DFT results

- a regular Ga-O bond near the interface of SiO2 on the polar faces of GaN, 0.0 Å into the GaN from interface 1, the Ga face, (0001), of GaN against SiO2, total charge 0, reaction: Ga-O + H2O → Ga-OH + H-O: DFT (r2SCAN) (remark: one path at one site in one model; the end is hardly a minimum; not checked against measurements) final-state energy on the reaction path, measured from the unreacted neutral site and isolated H₂O -1.36 eV
- near-interface O vacancy in GeO₂/Ge(001), 1.9 Å into the amorphous GeO2 from interface 1, total charge 0, reaction: Ge-Ge + H2O → Ge-OH + H-Ge: r2SCAN+rVV10 (remark: one path at one site in one model; may include a change elsewhere in the stack; the products have a lower arrangement; not checked against measurements) final-state energy on the reaction path, measured from the unreacted neutral site and isolated H₂O 0.08 eV